DFT results

Q: What does SCAN+rVV10 give for Ru2Al3 in No. 139?
A: The density of states within about 0.4 eV of the Fermi energy is 0.280 states/eV per atom.

Task: estimate the DFT-PBEsol result for the (11-20) CrN2 surface in No. 187 (t_film = 5.4 Å).
Answer: work function 3.6 eV

Task: estimate the DFT-r2SCAN result for neutral oxygen in an interstitial position (O_i) in Ba2SrAu6 in No. 162 (supercell size: 27 atoms) (remark: doubtful: the average over energy may be far from the value at the Fermi level itself, and can even change the other way).
Answer: density of states within about 0.4 eV of the Fermi energy 0.257 states/eV per atom

Q: What does DFT-HSE06 give for the (100) surface of CdNiF4 in Cmmm (10.4 Å film)?
A: The surface energy is 0.6 J m-2.

Q: What does DFT-HSE06 give for the (100) YIrPtSi2 surface in No. 129 (t_film = 10.2 Å) (remark: doubtful)?
A: The work function is 4.5 eV.

Task: estimate the DFT-r2SCAN result for mercury replacing magnesium (Hg_Mg) in MgLa2Cu4Si3 in No. 115 (1 of 4 replaced).
Answer: density of states within about 0.4 eV of the Fermi energy 0.414 states/eV per atom

Task: estimate the HISS result for the (010) surface of Mg3S2Se in Cc (12.2 Å film).
Answer: computed direct gap Eg,dir 4.501 eV

Task: estimate the DFT (LDA) result for the (110) TiIr8 surface in No. 139 (t_film = 23.0 Å).
Answer: density of states within about 0.2 eV of the Fermi energy 1.122 states/eV per atom

Task: estimate the HISS result for a two-dimensional crystal of Ga2Se3 in No. 12 (number of layers: 2).
Answer: conduction band minimum below the vacuum level 3.6 eV

Task: estimate the r2SCAN+D3(BJ) result for the (110) Zr4AuAg surface in No. 123 (t_film = 6.9 Å).
Answer: surface energy 2.1 J m-2

Q: What does DFT-r2SCAN give for a neutral Na-on-Mn antisite in Na2MnSnSe4 in P-4 (32-atom cell)?
A: The mean outward relaxation of the nearest neighbours around the defect is 0.344 Å and the maximum atomic displacement in the host lattice is 1.466 Å.

Q: What does DFT-r2SCAN give for the (001) CoPt5Ni6 surface in No. 71 (t_film = 16.8 Å)?
A: The surface energy is 2.2 J m-2.

Task: estimate the DFT-r2SCAN result for the (10-10) SrLaIn surface in No. 194 (t_film = 9.7 Å).
Answer: work function 3.2 eV

Task: estimate the AM05 result for a neutral zinc vacancy (V_Zn) (site 1 of 2) in MgZn6O7 in No. 146 (supercell size: 28 atoms) (remark: doubtful: the moment doesn't fit the electron count, so bands are partly filled on this k-mesh).
Answer: total spin moment ms of the cell 1.841 Bohr magnetons and largest local spin magnetic moment μ_spin 0.213 Bohr magnetons

Task: estimate the DFT (LDA) result for the (11-20) Na2CdSTe surface in No. 156 (t_film = 11.4 Å) (remark: doubtful: it includes the strain energy of another functional's geometry).
Answer: surface energy 0.5 J m-2

Q: What does HISS give for a neutral Ni vacancy (site 2 of 3) in SrLa2Ni9 in R-3m (36-atom cell)?
A: The spin polarization ratio near the Fermi energy is -4.31 % and the largest local spin magnetic moment μ_spin is 0.993 Bohr magnetons.

Q: What does DFT-PBEsol give for the (100) Nb4N5 surface in No. 87 (t_film = 10.2 Å)?
A: The surface energy is 2.0 J m-2.

Task: estimate the DFT-r2SCAN result for Sc4Ag2HgAl in No. 12.
Answer: density of states within about 0.4 eV of the Fermi energy 0.759 states/eV per atom

Task: estimate the GAM result for gold replacing palladium (Au_Pd) (8-fold site) in BaPd5 in No. 191 (1 of 30 replaced).
Answer: density of states within about 0.4 eV of the Fermi energy 0.861 states/eV per atom

Task: estimate the DFT-r2SCAN result for a neutral zirconium vacancy (V_Zr) in ordered Zr0.5Ti1.5C in No. 164 (supercell size: 36 atoms) (remark: doubtful: the average over energy may be far from the value at the Fermi level itself, and can even change the other way).
Answer: density of states within about 0.4 eV of the Fermi energy 0.796 states/eV per atom

Q: What does DFT-HSE06 give for a neutral Nb vacancy in Ta2NbO6 in P42/mnm (36-atom cell, from the pure elements) (remark: doubtful: it includes the strain energy of another functional's geometry)?
A: The energy of formation is -0.1 eV.

Task: estimate the DFT-r2SCAN result for Cd substituting for Mn in Li2MnBr5 in Cm (1 in 4).
Answer: substitution energy E_sub 1.7 eV

Task: estimate the DFT (LDA) result for gallium replacing indium (Ga_In) (11-fold site) in Au7In6Sn2 in No. 146 (1 of 12 replaced).
Answer: density of states within about 0.4 eV of the Fermi energy 0.386 states/eV per atom

Q: What does DFT-r2SCAN give for the (100) Cu2SiTe3 surface in No. 44 (t_film = 8.4 Å)?
A: The density of states within about 0.2 eV of the Fermi energy is 0.160 states/eV per atom.

Q: What does SevenNet-0 (machine-learned potential) give for a neutral aluminum vacancy (V_Al) (next to 1 As and 3 Sb) in ordered Ga0.75Al0.25As0.75Sb0.25 in No. 160 (48-atom supercell, elemental reference states)?
A: The energy of formation is 1.1 eV.

Q: What does DFT-r2SCAN give for the (100) Ba6Au2Al surface in No. 69 (t_film = 8.5 Å)?
A: The surface energy is 0.4 J m-2.

Task: estimate the r2SCAN+rVV10 result for cadmium replacing zinc (Cd_Zn) (site 1 of 3) in ordered Hg0.4Zn0.6Se in No. 8 (1 of 9 replaced).
Answer: substitution energy E_sub 0.1 eV

Task: estimate the r2SCAN+D3(BJ) result for a two-dimensional crystal of TiSn4S5Se5 in No. 8 (number of layers: 2).
Answer: cleaving energy 0.3 J m-2

Task: estimate the HSE06+D3 result for a two-dimensional crystal of ZrSnS4 in No. 26 (number of layers: 2).
Answer: cleaving energy 0.2 J m-2

Task: estimate the PET-OMat-S (machine-learned potential) result for a neutral magnesium vacancy (V_Mg) (13-fold site) in Mg2Ga in No. 157 (supercell of 54 atoms, under gallium-rich conditions).
Answer: energy of formation 0.6 eV

Q: What does optPBE-vdW give for a neutral tin interstitial (Sn_i) in Pd3NiSn6 in No. 14 (40-atom supercell, elemental reference states) (remark: doubtful: it includes the strain energy of another functional's geometry)?
A: The energy of formation is 1.4 eV.

Task: estimate the DFT-r2SCAN result for silicon replacing lithium (Si_Li) in ferroelectric LiNbO3 in No. 161 (1 of 8 replaced).
Answer: total spin moment ms of the cell 3 Bohr magnetons and largest local spin magnetic moment μ_spin 0.267 Bohr magnetons